1. TiN(111), with a full layer of O in the places of the next N, and H on one O in three, band of the symmetric Mo-O stretch of O bonded to Mo (one mode per cell) at the reacting site after the step O-H* + MoO2Cl2 → O-MoO2Cl* + HCl, 0.9 nm² cell: r2SCAN+rVV10 (remark: an idealized termination; the product may have lower forms) mean length of the stretching bonds 1.703 Å, Cartesian force constant between the bond's two atoms (along the bond) 45.5 eV/Å²
2. hydroxylated α-Al$_{2}$O$_{3}$(0001) with a bridging OH density of 15.3 nm⁻², band of the Mo-O stretch of O bonded to two Al and Mo (mixed with the Al-O stretch of OH bonded to two Al; Al-O stretch of O bonded to two Al and Mo; one mode per cell) at the reacting site after the step O-H* + MoOCl4 → O-MoOCl3* + HCl, 1.4 nm² cell: rev-vdW-DF2 (remark: the product may have lower forms) mean length of the stretching bonds 1.890 Å
3. (101) surface of α-cristobalite SiO$_{2}$ with 4.9 Q³ silanols/nm², band of the Si-O stretch of OH bonded to Hf and Si (one mode per cell) at the reacting site before the step O-HfCl3* + glycol → O-HfCl2(OCH2CH2OH)* + HCl (earlier: HfCl4 binds at O-H and loses Cl as HCl), 1.6 nm² cell: r2SCAN+rVV10 mean length of the stretching bonds 1.675 Å, Cartesian force constant between the bond's two atoms (along the bond) 18.7 eV/Å²
4. bare (0001)-oriented Ru, band of the symmetric W-F stretch of F bonded to Ru and W (one mode per cell) at the reacting site before the step WF5* → WF4* + F* (earlier: WF6 dissociates at its bond to F), 1.0 nm² cell: rev-vdW-DF2 mean length of the stretching bonds 1.984 Å
5. OH-terminated amorphous InGaZnO$_{4}$ (6.9 OH nm⁻²), band of the symmetric Si-O stretch of O bonded to Ga and Si (mixed with the Ga-O stretch of O bonded to Ga and Si; one mode per cell) at the reacting site after the step O-H* + O-Si(SiCl3)Cl2* → (O)2Si(SiCl3)Cl* + HCl (earlier: Si2Cl6 binds at O-H and loses Cl as HCl; SiCl3 = trichlorosilyl), 1.2 nm² cell: DFT (PBEsol) (remark: one small patch, and a learned potential made the glass; another conformer than in r2SCAN+rVV10; the product may have lower forms) mean length of the stretching bonds 1.618 Å
6. silicon (100)-(2×1) surface with one NH$_{2}$ group and one hydrogen atom per dimer and the groups lined up on one side of the row, band of the Si-N stretch of NH bonded to Hf and Si (one mode per cell) at the reacting site after the step N-H* + Hf(NEtMe)4 → N-Hf(NEtMe)3* + HNEtMe, 1.2 nm² cell: rev-vdW-DF2 (remark: the product may have lower forms) mean length of the stretching bonds 1.735 Å
7. AlN(10$\bar{1}$0) passivated with one OH group on every outermost Al and one H atom on every outermost N, band of the O-H stretch of hydrogen-bonded OH bonded to Al and Hf (one mode per cell) at the reacting site after the step O-H* + Hf(NMe2)4 → O-Hf(NMe2)3* + HNMe2, 0.9 nm² cell: rev-vdW-DF2 (remark: the product may have lower forms) mean length of the stretching bonds 0.988 Å
8. β-Si3N4(10-10) with 4.5 NH2 and 4.5 NH per nm², band of the Hf-Cl stretch of Cl bonded to Hf (mixed with the wag of NH2 bonded to Si; the higher in wavenumber of 2 such; 2 modes per cell) at the reacting site after the step N-H* + HfCl4 → N-HfCl3* + HCl, 1.3 nm² cell: DFT (PBEsol) (remark: the product may have lower forms) mean length of the stretching bonds 2.317 Å
9. bare hexagonal La2O3(0001), band of the symmetric C-H stretch of CH3 bonded to Si (3 modes per cell) at the reacting site after the step SiMe3(NMe2) → SiMe3* + NMe2*, 1.2 nm² cell: rev-vdW-DF2 (remark: the product may have lower forms) mean length of the stretching bonds 1.105 Å
10. Ge(100)-(2×1), with one OH and one H on each dimer, and every OH on the same side of the row, band of the Ge-O stretch of O bonded to Ge and Hf (mixed with the Hf-O stretch of O bonded to Ge and Hf; the lower in wavenumber of 2 such; one mode per cell) at the reacting site after the step O-H* + Hf(NMe2)4 → O-Hf(NMe2)3* + HNMe2, 1.3 nm² cell: r2SCAN+rVV10 (remark: the product may have lower forms) mean length of the stretching bonds 1.773 Å, Cartesian force constant between the bond's two atoms (along the bond) 19.3 eV/Å², share of the named motion in the band 32 %
11. bare Ir(111), band of the C-H stretch of CH3 bonded to C (the higher in wavenumber of 2 such; one mode per cell) at the reacting site after the step Pt(MeCp)Me3 → Pt(MeCp)Me2* + Me*, 1.0 nm² cell: r2SCAN+rVV10 (remark: other bonds also changed, which the equation doesn't show; the product may have lower forms) mean length of the stretching bonds 1.093 Å, Cartesian force constant between the bond's two atoms (along the bond) 29.9 eV/Å²
12. zinc-blende ZnS(110), with one H2S for each top Zn, a third of them split into SH and H, band of the Mo-S stretch of S bonded to Mo and Zn (one mode per cell) at the reacting site after the step S-H* + MoO2Cl2 → S-MoO2Cl* + HCl, 1.2 nm² cell: r2SCAN+rVV10 (remark: the product may have lower forms) mean length of the stretching bonds 2.251 Å, Cartesian force constant between the bond's two atoms (along the bond) 15.9 eV/Å²
13. bare (111)-oriented Rh, band of the symmetric C-H stretch of CH3 bonded to Al (one mode per cell) at the reacting site after the step AlMe3 → AlMe2* + Me*, 1.0 nm² cell: r2SCAN+rVV10 (remark: the product may have lower forms) mean length of the stretching bonds 1.095 Å, Cartesian force constant between the bond's two atoms (along the bond) 30.0 eV/Å²
14. bare (110)-oriented Mo, band of the Mo-C stretch of CH3 bonded to Mo and Si (mixed with the skeletal bend at Si bonded to three C and three Mo; one mode per cell) at the reacting site before the step F* + SiMe3* → SiMe3F (earlier: SiMe3F dissociates at its bond to F), 1.1 nm² cell: r2SCAN+rVV10 mean length of the stretching bonds 2.627 Å, Cartesian force constant between the bond's two atoms (along the bond) 1.5 eV/Å², share of the named motion in the band 37 %
15. bare wurtzite ZnO(10-10), band of the Zn-O stretch of O bonded to Mo and Zn (mixed with the Zn-O stretch of O bonded to Mo and three Zn; one mode per cell) at the reacting site after the step MoO2Cl2 → MoO2Cl* + Cl*, 1.3 nm² cell: rev-vdW-DF2 (remark: the product may have lower forms) mean length of the stretching bonds 2.003 Å
16. bare monoclinic HfO2(-111), band of the symmetric Si-C stretch of CH3 bonded to Si (one mode per cell) at the reacting site after the step SiMe3Cl → SiMe3* + Cl*, 1.3 nm² cell: DFT (PBEsol) (remark: the product may have lower forms) mean length of the stretching bonds 1.869 Å
17. bare bixbyite In2O3(111), band of the Hf-Cl stretch of Cl bonded to Hf (mixed with the In-O stretch of O bonded to Hf and two In; the higher in wavenumber of 2 such; one mode per cell) at the reacting site after the step HfCl4 → HfCl3* + Cl*, 1.8 nm² cell: rev-vdW-DF2 (remark: the product may have lower forms) mean length of the stretching bonds 2.322 Å